First-principles data

[r2SCAN] trigonal ZnAl₈As₉ (P3m1, trigonal): average volume per atom = 22.8 Å³/atom